Within derived from HSE06, and from the study of self-trapping (r2SCAN+rVV10, with the carrier's self-interaction removed), with any spin-orbit correction, triclinic GaNbSi₂₂O₄₈ in P1 is found to have a calculated bandgap with any SOC correction, minus the depth of the hole polaron level of 3.24 eV.

Within vdW-DF-cx, monoclinic Sb(SeO₃)F₃ in C2/m is found to have a volume of 16.1 Å³/atom.

hexagonal CsMnSe₂ in P6₂22 was studied in r2SCAN+rVV10, where its total magnetic moment per atom equals 0.00 μB/atom.

Within DFT (r2SCAN), tetragonal Ta₈Pt₂C₇ in P4/mmm is found to have a volume of 12.2 Å³/atom.

Within r2SCAN+D4, tetragonal ZrBi₃ in I4/mcm is found to have a shear modulus G of 9 GPa and an E of 25 GPa.

Within DFT (r2SCAN), Ac2SeS in R-3m is found to have a volume of 30.0 Å³/atom.

The (001) surface of Zr2Te in P4/nmm was studied in DFT-PBEsol, where its vacuum work function equals 4.09 eV.

FeB2 in Pmma was studied in DFT (r2SCAN), where its total magnetic moment per atom equals 0.00 μB/atom.

Within DFT (r2SCAN), a dilute Cu solute in Fe2Co3Al in P-3m1 is found to have a solution energy of Cu relative to its pure element of 0.54 eV, a copper solution energy E_sol at saturation of 0.57 eV, a ΔV_rel(Cu) of 2.6 Å^3 and a change in heat of solution ΔH_sol on going from the elemental reference to saturation of 0.03 eV.

Within r2SCAN, against HSE06's band edges, the point defect Hᵢ in thenardite-type Cd₂SiO₄ is found to have an E_f(H_i⁺) at the VBM referenced to H₂(g) of -1.65 eV.

rhombohedral MgZrO₃ in R3c was studied in DFT (r2SCAN), where its total magnetic moment per atom equals 0.00 μB/atom.

Within DFT (r2SCAN), triclinic MnPd₁₅AsS₁₅ in P1 is found to have a formation enthalpy of -0.46 eV per atom.